Computed values

According to OFR2, hcp gold (uniaxially strained by -0.5% along [11-20]) has a DOS within ~0.2 eV of EF of 0.292 states/eV per atom and a Fermi velocity averaged over the Fermi surface of 13.24 10⁵ m/s. According to vdW-DF-cx+SOC, MnFe2Rh (space group I4/mmm) has a DOS within ~0.2 eV of EF of 1.556 states/eV per atom, a highest spin moment of any atom of 0.985 μB and a largest single-atom μ_orb (magnitude) of 0.036 μB. At the DFT-PBEsol level, orthorhombic MgTi2 (space group Cmcm) shows a DOS within ~0.2 eV of EF of 1.201 states/eV per atom. According to rVV10, Hf2WTiSi4 (space group Pmm2) (on the lattice of Nb2WTiSi4) has a DOS within ~0.2 eV of EF of 0.700 states/eV per atom. According to DFT-HSE06, cubic ZnAgRuV (space group F-43m) (fixed VRuRhZn cell) has a DOS within ~0.2 eV of EF of 0.197 states/eV per atom, a DOS spin polarization near EF of -15.24 % and a highest spin moment of any atom of 1.787 μB. According to DFT-PBEsol, α-elemental tin has a DOS within ~0.2 eV of EF of 0.070 states/eV per atom. At the LDA+SOC level, hexagonal SnCuO2 (space group P63/mmc) shows a DOS within ~0.2 eV of EF of 0.563 states/eV per atom, a highest spin moment of any atom of 0.593 μB and a largest single-atom μ_orb (magnitude) of 0.064 μB. According to DFT-PBEsol, W2CuPt (space group Pmmm) has a DOS within ~0.2 eV of EF of 0.537 states/eV per atom, a Fermi velocity averaged over the Fermi surface of 4.919 10⁵ m/s, an arithmetic mean of the Voigt and Reuss shear moduli of 89.48 GPa, a VRH Young's modulus of 243.0 GPa, a direction-averaged Drude plasma frequency of 5.800 eV and a direction-averaged ρλ of 9.750 10⁻¹⁶ Ω m². According to DFT (LDA), trigonal ordered PtS1.5Te0.5 (space group P3m1) (+3% equibiaxial strain in (0001)) has a DOS within ~0.2 eV of EF of 0.296 states/eV per atom. According to HSE12, hexagonal AlAuNb (space group P63/mmc) has a DOS within ~0.2 eV of EF of 0.323 states/eV per atom, an arithmetic mean of the Voigt and Reuss shear moduli of 81.94 GPa, a VRH Young's modulus of 212.7 GPa, a c11 of 300.6 GPa, a c12 of 142.4 GPa and a c13 of 107.5 GPa. According to DFT-r2SCAN, tetragonal Pt8Mn (space group I4/mmm) (+6.75% [100]/[001] shear strain) has a DOS within ~0.2 eV of EF of 0.969 states/eV per atom, a DOS spin polarization near EF of 14.96 %, a highest spin moment of any atom of 4.100 μB, a strain-induced change in total energy of 23.52 meV atom⁻¹ and a τ_shear of 7.286 GPa. At the DFT-HSE06 level, Ca2YS3 (space group P-3m1) (+1.5% uniaxial strain along [0001]) shows a DOS within ~0.2 eV of EF of 0.199 states/eV per atom, a strain-induced change in total energy of 1.560 meV atom⁻¹ and a uniaxial stress σ (positive in tension) of 1.506 GPa. At the LAK level, hexagonal titanium(II) selenide (TiSe) (space group P-6m2) shows a DOS within ~0.2 eV of EF of 0.190 states/eV per atom and a Fermi velocity averaged over the Fermi surface of 2.341 10⁵ m/s. At the WC level, tetragonal Fe3WSi2 (space group P4/mmm) (uniaxially strained by +0.75% along [100]) shows a DOS within ~0.2 eV of EF of 0.533 states/eV per atom. According to WC, alpha-Ti (space group P63/mmc) has a DOS within ~0.2 eV of EF of 1.171 states/eV per atom and a Fermi velocity averaged over the Fermi surface of 2.629 10⁵ m/s. According to DFT-PBEsol, orthorhombic ordered Ta1.5Nb0.5Ni (space group Fmm2) has a DOS within ~0.2 eV of EF of 1.028 states/eV per atom. According to DFT-r2SCAN, cubic SnAgPdHf (space group F-43m) has a DOS within ~0.2 eV of EF of 0.335 states/eV per atom and a Fermi velocity averaged over the Fermi surface of 7.240 10⁵ m/s. At the DFT-r2SCAN level, fluorite-type CoSi2 (space group Fm-3m) (+2% biaxial strain in the (001) plane) shows a DOS within ~0.2 eV of EF of 0.333 states/eV per atom, a Fermi velocity averaged over the Fermi surface of 7.612 10⁵ m/s, a direction-averaged Drude plasma frequency of 6.433 eV, an intraband plasma frequency ωp (E ∥ ab) of 6.548 eV, an intraband plasma frequency ωp (E ∥ c) of 6.197 eV and a direction-averaged ρλ of 9.475 10⁻¹⁶ Ω m². In the lab, unstrained CoSi2 (Fm-3m) shows a plasma energy of 5.8 eV (optical). According to DFT (LDA), orthorhombic Al4CuCoIr2 (space group C222) has a DOS within ~0.2 eV of EF of 0.617 states/eV per atom, a DOS spin polarization near EF of -35.78 % and a highest spin moment of any atom of 0.735 μB. According to DFT (LDA), trigonal Nb3Se2Te4 (space group P3m1) has a DOS within ~0.2 eV of EF of 1.005 states/eV per atom. According to DFT-PBEsol, TaPt2 (space group Cmcm) (+1.5% uniaxial strain along [100], other dimensions held) has a DOS within ~0.2 eV of EF of 0.445 states/eV per atom, a strain-induced change in total energy of 5.219 meV atom⁻¹ and a uniaxial stress σ (positive in tension) of 6.813 GPa. According to r2SCAN+SOC, Pb2GeSn (space group P3m1) (-2.4% biaxial strain in the (0001) plane) has a DOS within ~0.2 eV of EF of 0.159 states/eV per atom. According to PBEsol+SOC, Pb2SiGe3 (space group Cm) has a DOS within ~0.2 eV of EF of 0.111 states/eV per atom. At the DFT-PBEsol level, trigonal ZrNbCSn (space group P-3m1) shows a DOS within ~0.2 eV of EF of 0.394 states/eV per atom, an arithmetic mean of the Voigt and Reuss shear moduli of 90.22 GPa, a VRH Young's modulus of 226.5 GPa, a c11 of 252.6 GPa, a c12 of 80.29 GPa and a c13 of 116.5 GPa. At the DFT-PBEsol level, hexagonal Cu2Pt3La (space group P6/mmm) (fixed LaNi3Cu2 cell) shows a DOS within ~0.2 eV of EF of 0.482 states/eV per atom, a direction-averaged Drude plasma frequency of 5.086 eV, an intraband plasma frequency ωp (E ∥ ab) of 4.362 eV, an intraband plasma frequency ωp (E ∥ c) of 6.287 eV, a direction-averaged ρλ of 11.13 10⁻¹⁶ Ω m² and a ρλ perpendicular to the c-axis of 14.48 10⁻¹⁶ Ω m². At the DFT-PBEsol level, SnGe (space group P3m1) (at 1.5 GPa) shows a DOS within ~0.2 eV of EF of 0.150 states/eV per atom. According to DFT-r2SCAN, Zr2Ti2GeSi (space group P4mm) (+1% biaxial strain in the (001) plane) has a DOS within ~0.2 eV of EF of 0.833 states/eV per atom, a strain-induced change in total energy of 2.964 meV atom⁻¹ and an average in-plane normal stress (+ tensile, − compressive) of 2.591 GPa. According to rSCAN, tetragonal Cu2BaP2 (space group I4/mmm) has a DOS within ~0.2 eV of EF of 0.489 states/eV per atom. According to DFT-r2SCAN, cubic AlNb (space group Fd-3m) has a DOS within ~0.2 eV of EF of 0.674 states/eV per atom, a direction-averaged Drude plasma frequency of 5.152 eV and a direction-averaged ρλ of 10.66 10⁻¹⁶ Ω m². At the DFT-HSE06 level, TiCu3 (space group Pm-3m) shows a DOS within ~0.2 eV of EF of 0.738 states/eV per atom, a DOS spin polarization near EF of 42.27 % and a highest spin moment of any atom of 1.420 μB. At the BEEF-vdW level, tetragonal AuLa3N3 (space group P4/mmm) shows a DOS within ~0.2 eV of EF of 0.288 states/eV per atom. According to DFT-r2SCAN, tetragonal GaCu6Hf (space group P4/mmm) (fixed HfRh6Ga cell) has a DOS within ~0.2 eV of EF of 0.570 states/eV per atom.